Simulation summary

compound, space group, case, functional, remark, result
Ca-Ag compound CaAg2, "Imma, orthorhombic", -, RPBE + Boltzmann transport, the same calculation in r2SCAN missed its lab check, phonon-limited resistivity at 373 K (along a) 7.79 μΩ cm; phonon-limited resistivity at 373 K (along b) 14.6 μΩ cm; phonon-limited resistivity at 373 K (along c) 10.8 μΩ cm; phonon-limited resistivity at 373 K (averaged over directions) 10.3 μΩ cm
near-interface O vacancy in the nitrided SiO2/4H-SiC system on the polar (0001) and (000-1) faces, -, "5.6 Å into the amorphous SiO2 from interface 1, the Si face, (0001), of 4H-SiC against nitrided SiO2, total charge 0, reaction: Si-Si + H2O → Si-OH + H-Si", r²SCAN+rVV10, one path at one site in one model; may include a change elsewhere in the stack; not checked against measurements, energy of the initial state relative to the neutral site alone and H2O in the gas -0.51 eV; energy of the transition state relative to the neutral site alone and H2O in the gas 0.59 eV; energy of the final state relative to the neutral site alone and H2O in the gas -2.81 eV
amorphous Ga2O3, -, "O atom (neighbours Ga at 1.84 Å (which has 4 O), Ga at 1.86 Å (4 O), Ga at 1.87 Å (3 O); 2.72 Å from the defect) at interstitial H (charge -1; as H on metal; nearest metals Ga at 1.5 Å, Ga at 2.6 Å, Ga at 2.6 Å, Ga at 2.7 Å and Ga at 3.4 Å)", r²SCAN, "not checked against measurements; a learned potential made the glass; usually not the lowest form at this charge; without the cell's charged background, about 0.2 eV higher per unit of positive charge; with the core hole its sign may differ", initial-state O 1s binding-energy shift (relative to its element's mean in the defect-free film) -0.04 eV; initial-state O 1s binding-energy shift (relative to the same atom without the defect) -0.40 eV
α-Al2O3, -, "N-Ge pair (NO–GeAl), charge -1, spin 1/2, about C1 symmetry, nucleus: Al with 6 O at 1.84 to 2.00 Å, 3.42 Å from the atom with the most spin", HSE06, this charge is never the stable one, quadrupole coupling eQVzz/h of ²⁷Al -4.39 MHz; field-gradient asymmetry η 0.40; net spin on the atom (in its Voronoi cell) 0.004 electrons; net s spin on the atom (in its PAW sphere) 0.001 electrons; net p spin on the atom (in its PAW sphere) 0.002 electrons; net d spin on the atom (in its PAW sphere) 0.001 electrons
thermal atomic layer deposition of ZrSi2 on Si-terminated ZrSi2(021) (cell setting c < a < b) using ZrI4 followed by Si2Cl6 and then H2, -, "doses: 10 Pa for 2 s then 100 Pa for 10 s then 100 Pa for 10 s, with 5 s purges", a mean-field microkinetic model on rev-vdW-DF2 (worse than guessing on published processes), "this model missed its lab check; some by-products' volatility is assumed; no growth of ZrSi2; that may be false, as this functional puts deposition too far uphill; not yet steady", net Si growth per cycle (300 °C) 0.011 atoms/nm²; net Zr growth per cycle (300 °C) 0.00 atoms/nm²
aminated monoclinic-phase HfO2(001) surface with 3.8 nm⁻² bridging NH2 plus 3.8 nm⁻² bridging OH, -, "band of the bend of OH bonded to two Hf (the highest in wavenumber of 3 such; one mode per cell) at the reacting site after the step N-H* + MoO2Cl2 → N-MoO2Cl* + HCl, in-plane cell area of 1.1 nm²", PBEsol, "not checked against measurements; the product may have lower forms; rough, from few k-points", "infrared intensity (per cell, summed over both in-plane directions) 140 km/mol"
α-cristobalite SiO2(101) with 4.9 F per nm², -, "C atom (bonded to 3 H and C; one of 2 alike) of intact adsorbed AlMe2(OiPr), coverage 0.61 per nm²", r²SCAN on r²SCAN+rVV10 geometries, -, "Bader charge of C (ground state) 0.04 e; Bader charge of C (with the core hole, counting its charge) -1.11 e; adsorbate's gain of Bader electrons with the core hole (which overstates the charge transfer) 0.07; range of the initial-state C 1s shifts over the like atoms (highest less lowest) 0.31 eV"
amorphous In-Zn oxide (In:Zn = 2:1), -, "In atom (with a share of the trapped electrons; neighbours O at 2.15, 2.17, 2.19 and 2.33 Å; nearest metal In at 2.78 Å; 1.99 Å from the defect) at an O vacancy holding one H (charge -1; as H on metal; the missing O was bonded to 2 In and 1 Zn; nearest metals In at 1.4 Å, In at 2.0 Å, Zn at 3.1 Å, Zn at 3.2 Å and In at 3.7 Å)", r²SCAN, "not checked against measurements; a learned potential made the glass; metals trap two of the electrons, and in HSE06 such forms are almost never as stable as charge +1; includes a lasting rearrangement of the glass; without the cell's charged background, about 0.2 eV higher per unit of positive charge; with the core hole its sign may differ", initial-state In 1s binding-energy shift (relative to its element's mean in the defect-free film) 0.36 eV; initial-state In 1s binding-energy shift (relative to the same atom without the defect) 0.32 eV
hafnium zirconium oxide (HfZrO4), "Pc, monoclinic", "Sc-N pair (ScHf–NO), polar orthorhombic phase, Hf and Zr in alternate (001) planes, charge +2, on the O site with 2 Hf at 2.04 to 2.13 Å and 1 Zr at 2.17 Å, atom: O with 1 N at 1.47 Å, 1 Sc at 2.12 Å, 1 Zr at 2.31 Å and 1 Hf at 2.64 Å, 1.5 Å from the defect", r²SCAN ΔSCF, such values missed their lab check, core-level O 1s binding-energy shift (relative to the same site in the perfect crystal) 2.23 eV; core-level O 1s binding-energy shift (relative to the mean over O's sites in the perfect crystal) 2.01 eV; initial-state part of the O 1s shift (relative to the same site in the perfect crystal) 2.22 eV; final-state (screening) part of the O 1s shift (relative to the same site in the perfect crystal) 0.01 eV
"ZrN (100) surface, bare before adsorption, with 7.2 × 10¹⁴ O atoms/cm² adsorbed", -, "reaction O(g) → O(surface), surface area of 0.84 nm² per cell", r²SCAN+rVV10, "not checked against measurements; a rebuilt layer, which a real surface needn't reach; the slab may be too thin", mean reaction energy (from zero up to this coverage) -7.20 eV
a-In–Ga–Zn–O with cation ratio In:Ga:Zn = 1:3:2, -, "In atom (bonded to 4 O; 3.80 Å from the defect) at interstitial H (charge -1; as a hydroxyl; nearest metals Ga at 2.3 Å, Zn at 2.5 Å, Zn at 3.0 Å, In at 3.2 Å and Zn at 3.4 Å)", r²SCAN, "such values missed their lab check, which had only other elements; a learned potential made the glass; metals trap two of the electrons, and in HSE06 such forms are almost never as stable as charge +1", quadrupole coupling C_Q of ¹¹⁵In -106 MHz; field-gradient asymmetry η 0.85
bromellite (BeO), -, "substitutional Cd on the Be site (CdBe), best-case growth conditions for incorporation, μ_Cd = -1.42 eV and μ_Be = -4.85 eV with the elemental standard states as zero", r²SCAN with HSE06 band edges, not converged with the cell's size; not checked against measurements, formation energy with Fermi level at valence band top (charge 0) 3.19 eV; formation energy with Fermi level at valence band top (charge -1) 11.29 eV; formation energy with Fermi level at valence band top (charge -2) 19.54 eV; formation energy with Fermi level in mid gap 3.19 eV
clean β-Si3N4(0001) surface, -, "N atom (bonded to 2 C and Si, and to Si of the surface; N-C 1.51 to 1.52 Å, N-Si 1.93 Å, N-surface Si 1.86 Å) of intact adsorbed SiH2(NEt2)2, coverage = 0.67/nm2", r²SCAN ΔSCF on r²SCAN+rVV10 geometries, "its lab check passed, but had no case like this; the surface is metastable, as it has a lower form; partly dissociated, with a bond stretched by over 18%; at best metastable, as a reacted form is lower", "core-level N 1s binding energy (from the vacuum level of the adsorbate-free surface, calibrated to one measured line) 405.15 eV; core-level N 1s binding-energy shift (relative to the substrate's own line) 2.51 eV; initial-state part of the N 1s shift (relative to the substrate's own line) 2.33 eV; final-state (screening) part of the N 1s shift (relative to the substrate's own line) 0.18 eV"
R3m InGaZnO4 with 11.1% of the Ga atoms replaced by V (1.4×10²¹ cm⁻³), -, "ordered uncharged dopants of point symmetry m, crystal with separate gallium and zinc layers, r2SCAN-optimized lattice of the undoped material, spin-orbit effects ignored", TASK on r²SCAN geometries, "not checked against measurements; another form is close in energy, and other methods may prefer it", magnetic moment per dopant 2 μB; magnetic moment on V 1.95 μB; magnetic moment on V's neighbors -0.09 μB
amorphous indium-zinc oxide (1:5 In:Zn), -, metal with a share of the trapped electrons at an O vacancy (charge 0), r²SCAN, such values missed their lab check; a learned potential made the glass; some sites may ionize in a larger cell; some sites include a lasting rearrangement of the glass, size of the quadrupole coupling C_Q of ⁶⁷Zn (mean over 29 sites where that is Zn) 21.3 MHz; size of the quadrupole coupling C_Q of ⁶⁷Zn (lowest of 29 sites where that is Zn) 9.3 MHz; size of the quadrupole coupling C_Q of ⁶⁷Zn (highest of 29 sites where that is Zn) 54.6 MHz; scatter (1σ) of the size of the quadrupole coupling C_Q of ⁶⁷Zn (over 29 sites where that is Zn) 12.0 MHz; size of the quadrupole coupling C_Q of ⁶⁷Zn (mean over the 4 sites where it's bonded to 2 O) 42.0 MHz; size of the quadrupole coupling C_Q of ⁶⁷Zn (mean over the 25 sites where it's bonded to 3 O) 18.0 MHz
rocksalt SrO/BaO (111) superlattice, -, "(m, n) = (3, 1) cation planes, relaxed to stress σ = 0, SG R-3m, pc axes a ≤ b ≤ c, single domain, T = 0 K, const. strain", PBEsol, not checked against measurements, lowest principal static permittivity 25.6; middle principal static permittivity 27.8; highest principal static permittivity 27.8
reaction Zr(CH3)* → Zr* + CH3* on Al-terminated D023-ZrAl3(110), -, -, r²SCAN+rVV10//rev-vdW-DF2, the same calculation in rev-vdW-DF2 missed its lab check; the saddle has no imaginary mode on a rigid slab, activation barrier from the adsorbed reactant 0.96 eV
wurtzite Zn0.67Mg0.33O with Hf on 4.17% of the cation sites and compensating vacancies on 4.17% of the cation sites, -, "stress-free, one quasi-random Zn28Mg16Hf2O48 cell, lowest unconstrained path found for polarization reversal in 48 formula units", r²SCAN, not checked against measurements, switching barrier 18.0 meV per formula unit
aluminum antimonide (AlSb), "F-43m, cubic", pure shear stress on the (111) plane in the [11-2] direction, r²SCAN, -, volume change (at 21% shear strain) -1.3 %; volume change (at 24.5% shear strain) -1.9 %; volume change (at 28% shear strain) -2.6 %; volume change (at 31.5% shear strain) -3.5 %; volume change (at 35% shear strain) -4.4 %; volume change (at 38.5% shear strain) -5.5 %
amorphous gallium-zinc oxide (1:1 Ga:Zn), -, "H atom (neighbours Ga at 1.59 Å (which has 2 O), Ga at 1.86 Å (4 O); nearest O at 2.41 and 2.47 Å) at an O vacancy with one H 2.4 Å away (charge -1; as H on metal; the missing O was bonded to 1 Ga and 2 Zn; the metals nearest to the vacant site are Ga at 1.4 Å, Zn at 1.6 Å, Zn at 1.7 Å, Ga at 3.3 Å and Ga at 3.4 Å)", r²SCAN, "such values missed their lab check, which had only other elements; a learned potential made the glass; metals trap two of the electrons", quadrupole coupling C_Q of ²H 0.078 MHz; field-gradient asymmetry η 0.30
the aqueous cleavage of the Ti-O bond of Ti(OH)3-OTi(OH)3 (a cluster model of TiO2) by acid hydrolysis with H3O⁺, -, "4 further explicit waters, etchant at 1 mol/L, hydrolysis", ωB97M-V/SMD//B3LYP-D4, "this method missed its lab check; the metal has fewer neighbors than in many solids, so may react far more easily than its film; the metal may hold too few waters; ωB97M-V's barriers on metals are below measured ones; forms with a further bridge, which can be much lower, were left out", "Gibbs energy barrier at 25 °C (largest rise from the reactants or any minimum reached first) 51.0 kJ/mol; log10 of the Eyring rate per bond in s⁻¹ (25 °C, 1 mol/L of etchant) 3.9"
elementary step SiClF3* → SiF3* + Cl* on the Si-terminated (210) surface of HfSi (cell with b < c < a), -, -, harmonic transition-state theory on RPBE//rev-vdW-DF2, -, "log10 of the backward rate constant in s⁻¹ (300 °C, per site at unit coverages) -1.0; log10 of the reaction probability per collision from the gas (300 °C) -8.5"
"hydroxylated wurtzite ZnO(0001), OH_br density = 5.6 nm⁻² (br = bridging)", -, "reaction O-H* + O-InMe2* → (O)2InMe* + CH4 (later ligand exchange; following O-H* + InMe3 → O-InMe2* + CH4; the grafted In is bonded to one O and one OH of the surface), A = 1.08 nm² per surface cell", r²SCAN+rVV10, not checked against measurements; may be largely strain; the polar slab has an unscreened field, "reaction energy (to the separated products) 0.38 eV; reaction energy (to the adsorbed products, before desorption) 0.12 eV; desorption energy of the gaseous product 0.26 eV"
tetragonal SrTiO3, "I4/mcm, tetragonal", "H-Mg pair (H_i–Mg_Ti), charge 0, spin 1/2, about C1 symmetry, nucleus: O with 1 H at 1.82 Å, 1 Ti at 1.86 Å, 1 Mg at 2.07 Å and 3 Sr at 2.71 to 2.92 Å, 2.76 Å from the atom with the most spin", PBEsol on HSE06 geometries, this charge is never the stable one; some of the distortion may be the host's own, isotropic ¹⁷O hyperfine coupling a -6.30 MHz; axial ¹⁷O hyperfine coupling b (A∥ = a + 2b) -10.3 MHz; quadrupole coupling eQVzz/h of ¹⁷O 1.22 MHz; net spin on the atom (in its Voronoi cell) 0.067 electrons